Simulation summary

compound  system  theory  remark  result
Ir adatom on free-standing single-layer 1H-MoS2 under 2% biaxial tensile strain, with one S vacancy in the top face and one in the bottom face as close as possible  adsorption configuration, supercell of 79 atoms excluding the adatom  r²SCAN+rVV10  -  highest occupied level relative to vacuum on the atom side -5.63 eV; E_LUMO vs. vacuum level on the side with the atom -4.94 eV
one Cs atom on free-standing pristine monolayer 1H-MoTe2  where it lands, in a periodic sheet of 63 atoms  HSE06+rVV10 on r²SCAN+rVV10 geometries  the spin state depends on the k-mesh  highest occupied level relative to vacuum on the atom side -2.98 eV; E_LUMO vs. vacuum level on the side with the atom -2.57 eV
isolated antimony atom on a free-standing hexagonal BN monolayer with a single nitrogen vacancy  relaxed adsorption geometry, approach from above, periodic sheet of 71 atoms  r²SCAN+rVV10  -  highest occupied level relative to vacuum on the atom side -5.73 eV; E_LUMO vs. vacuum level on the side with the atom -2.04 eV
single Sn atom on S-deficient freestanding monolayer 1H-MoS2, two neighbouring S atoms removed from the top surface  relaxed adsorption geometry, approach from above, periodic sheet of 79 atoms  r²SCAN+rVV10  -  highest occupied level relative to vacuum on the atom side -5.62 eV; E_LUMO vs. vacuum level on the side with the atom -5.08 eV
single Ni atom on unsupported 1H-phase MoS2 monolayer with a Mo vacancy and three of the S atoms bonded to it also missing, cut from the upper face  relaxed adsorption geometry, approach from above, periodic sheet of 77 atoms  HSE06+rVV10 on r²SCAN+rVV10 geometries  -  highest occupied level relative to vacuum on the atom side -6.09 eV; E_LUMO vs. vacuum level on the side with the atom -5.23 eV
free-standing monolayer 1H-WS2 with one S vacancy in the upper face  in-plane supercell, number of atoms = 80  HSE06+rVV10 on r²SCAN+rVV10 geometries  -  highest filled level relative to the vacuum (upper face) -6.20 eV; lowest empty level relative to the vacuum (upper face) -4.24 eV
one Na atom on free-standing monolayer 1H-WSe2 with two neighbouring empty Se columns  where it lands, in a periodic sheet of 77 atoms  HSE06+rVV10 on r²SCAN+rVV10 geometries  -  highest occupied level relative to vacuum on the atom side -4.91 eV; E_LUMO vs. vacuum level on the side with the atom -4.01 eV
one Cr atom on free-standing monolayer 1T-PtS2 with one S vacancy in the upper face  where it lands from above, in a periodic sheet of 47 atoms  r²SCAN+rVV10  -  highest occupied level relative to vacuum on the atom side -5.70 eV; E_LUMO vs. vacuum level on the side with the atom -5.44 eV